{"compound": "the reaction CCHCH2CO* + O* → CCHCHCO* + OH* on Ru(0001)", "method": "rev-vdW-DF2", "remark": "this method missed its lab check", "ΔE‡ from the separately adsorbed reactants [eV]": 1.28}
{"compound": "cyclo[CH(O)CH2CH2CHCHCH2CH2CH]* + O* → cyclo[CCH2CH2CH(O)CHCH2CH2CH]* + OH* on Rh(211)", "method": "rev-vdW-DF2", "remark": "this method missed its lab check", "ΔE‡ from the separately adsorbed reactants [eV]": 1.25}
{"compound": "H2* + F* → HF* + H* on Mo(110) predosed to 7.1 F per nm²", "system": "in-plane cell area 1.12 nm²", "method": "optB88-vdW//rev-vdW-DF2", "remark": "the same calculation in rev-vdW-DF2 missed its lab check on clean surfaces' barriers; the layer rearranges into a higher form than its reference, and a lower one may exist", "ΔE‡ from the separately adsorbed reactants [eV]": 0.77}
{"compound": "surface step CH3CH2C(O)CHCHCHCH* + O* → CH3CHC(O)CHCHCHCH* + OH* on the (111) face of iridium", "method": "RPBE//rev-vdW-DF2", "remark": "the barrier may be too low, as DFT didn't follow the whole path", "ΔE‡ from the separately adsorbed reactants [eV]": 1.04}